Simulation summary

Calculations on the scandium zirconium oxide Sc₃ZrO₆ [P2₁/m] with r²SCAN yield a modulus of elasticity in shear of 95 GPa and an elastic modulus of 246 GPa.
With r²SCAN+U, we obtain for SrBiMnFeO₆ [R3] a modulus of elasticity in shear of 83 GPa and an elastic modulus of 212 GPa.
With r²SCAN+U, we obtain for Ca₃MnAsF₅ [P6₃mc] a modulus of elasticity in shear of 33 GPa and an elastic modulus of 86 GPa.
With r²SCAN, we obtain for ThMn₂GeSi [I4mm] a modulus of elasticity in shear of 71 GPa and an elastic modulus of 173 GPa.
Calculations on Cr₃BC [Pnma] (spin-unpolarized) with r²SCAN yield a modulus of elasticity in shear of 132 GPa and an elastic modulus of 347 GPa.
With GGA-PBEsol, we obtain for intermetallic Ca₄MgCo [F4̄3m] a modulus of elasticity in shear of 15 GPa and an elastic modulus of 38 GPa.
Calculations on the titanium manganese nickel germanide Ti₄Mn₅NiGe₂ [Amm2] with r²SCAN yield a modulus of elasticity in shear of 96 GPa and an elastic modulus of 221 GPa.
With r²SCAN, we obtain for intermetallic YMn₂Co₃ [P6/mmm] a modulus of elasticity in shear of 54 GPa and an elastic modulus of 141 GPa.
With r²SCAN, we obtain for Mn6AlSi [P4/mmm] a modulus of elasticity in shear of 88 GPa and an elastic modulus of 213 GPa.
With r²SCAN+U+rVV10, we obtain for CuFeSc2O5 [P-6m2] a modulus of elasticity in shear of 52 GPa and an elastic modulus of 142 GPa.
With r²SCAN+U, we obtain for the iron technetium oxide Fe₂TcO₅ [C2/c] a modulus of elasticity in shear of 83 GPa and an elastic modulus of 219 GPa.
With r²SCAN, we obtain for zinc-blende Ge₀.₅Si₀.₅ a modulus of elasticity in shear of 64 GPa and an elastic modulus of 153 GPa.
With r²SCAN, we obtain for the magnesium titanium vanadium nitride Mg₂TiVN₄ [R3̄m] a modulus of elasticity in shear of 166 GPa and an elastic modulus of 400 GPa.
With MS2, we obtain for intermetallic YCu₂ [Imma] a modulus of elasticity in shear of 22 GPa and an elastic modulus of 61 GPa.
Calculations on Y4CoPd11 [I4/mmm] with r²SCAN yield a modulus of elasticity in shear of 56 GPa and an elastic modulus of 147 GPa.
With r²SCAN, we obtain for the bismuth cadmium gold sulfide BiCd₂AuS₄ [Cmmm] a modulus of elasticity in shear of 19 GPa and an elastic modulus of 52 GPa.